{"compound": "ordered Hg0.25Zn0.75Se", "space_group": "Pmn21", "method": "r²SCAN", "Eg at 300 K (r2SCAN+rVV10) [eV]": 1.02}
{"compound": "ordered AlSb0.5As0.5", "space_group": "I-42d", "method": "r²SCAN", "Eg at 300 K (r2SCAN+rVV10) [eV]": 1.39}